{"formula": "amorphous Si3N4 with 4.3 NH2 and 4.3 NH per nm²", "case": "tetrakis(ethylmethylamido)hafnium adsorbed on a full inhibitor layer of butanal (bound by butanal → C4H8O*; 0.9 per nm²), 1.16 nm² cell", "xc": "transition-state theory on optB88-vdW//r²SCAN+rVV10", "remark": "not checked against measurements; crowded by its periodic images; one patch of a glass that a learned potential made; the slab has a lower form; with estimated vibrations", "activation energy for molecular desorption from the Arrhenius equation at 250 °C [eV]": 1.56, "lg(k_des/s⁻¹), molecular desorption, T = 150 °C": 1.8, "lg(k_des/s⁻¹), molecular desorption, T = 250 °C": 5.4, "lg(k_des/s⁻¹), molecular desorption, T = 350 °C": 7.8}
{"formula": "a-SiO2 with a surface OH coverage of 4.1 per nm²", "case": "trimethylaluminium adsorbed on a full inhibitor layer of bis(dimethylamino)dimethylsilane (bound by SiMe2(NMe2)2 + H* → SiC4H12N* + C2H7N; 2.1 per nm²), less one molecule per cell,, 1.45 nm² cell", "xc": "transition-state theory on HSE06-D3(BJ)//r²SCAN+rVV10", "remark": "not checked against measurements; one patch of a glass that a learned potential made; the reference layer relaxed to a lower form; the slab has a lower form; with estimated vibrations", "activation energy for molecular desorption from the Arrhenius equation at 250 °C [eV]": 1.11, "lg(k_des/s⁻¹), molecular desorption, T = 150 °C": 4.4, "lg(k_des/s⁻¹), molecular desorption, T = 250 °C": 7.0, "lg(k_des/s⁻¹), molecular desorption, T = 350 °C": 8.7}